* lanthanum tin bismuth selenide La4SnBiSe2 (space group P2/m, monoclinic): r2SCAN+rVV10 ΔHf -1.69 eV/atom
* yttrium manganese neptunium oxide Y2MnNpO8 (space group C2/m, monoclinic): r2SCAN meta-GGA ΔHf -3.01 eV/atom
* Ag9Zn2Ga (space group P4/mmm): r2SCAN meta-GGA ΔHf 0.00 eV/atom
* Sc2Fe5C4 (space group Fmmm): r2SCAN meta-GGA ΔHf -0.05 eV/atom
* intermetallic BaSr4Au (space group C2/c, monoclinic): r2SCAN meta-GGA ΔHf -0.30 eV/atom
* titanium tantalum boride TiTaB4 (space group Immm, orthorhombic): r2SCAN meta-GGA ΔHf -0.94 eV/atom
* cesium sodium mercury selenide CsNaHgSe (space group P4/nmm, tetragonal): r2SCAN+rVV10 ΔHf -0.91 eV/atom
* MnTi(SO4)3 (space group R3c, rhombohedral): r2SCAN+U ΔHf -1.93 eV/atom
* V2CrPd8 (space group C2/m): r2SCAN meta-GGA ΔHf -0.23 eV/atom
* potassium zinc palladium chloride KZnPdCl6 (space group C2, monoclinic): r2SCAN+rVV10 ΔHf -1.26 eV/atom
* hexagonal YbCu5 (space group P6/mmm): r2SCAN meta-GGA ΔHf -0.17 eV/atom
* intermetallic Pt2TaGa (space group P4/mmm, tetragonal): r2SCAN meta-GGA ΔHf -0.60 eV/atom